| crystal | case | theory | remark | preferred charge state in the p-type limit (Fermi level at the Al₀.₂₅Ga₀.₇₅N VBM) [e] | favored charge state under n-type-limit conditions, EF = EC of Al₀.₂₅Ga₀.₇₅N [e] |
|---|---|---|---|---|---|
| P-for-Si substitution at a Si dangling bond with three N back-bonds near the interface of Si₃N₄ on polar Al₀.₂₅Ga₀.₇₅N surfaces | 5.1 Å into amorphous Si₃N₄ from interface 2 (N face, (0001̄), of Al₀.₂₅Ga₀.₇₅N) | TASK | one site in one model; shallow levels aren't counted; the defect moves or rebonds away from this site | 2 | -2 |
| an N vacancy near the interface of SiO2 on the polar faces of Al0.25Ga0.75N | 3.9 Å into the Al0.25Ga0.75N from interface 1, the metal face, (0001), of Al0.25Ga0.75N against SiO2, at a site bonded to 2 Al + 2 Ga | HSE06 | one site in one model; shallow levels aren't counted; includes a wider rearrangement of the stack | 3 | -1 |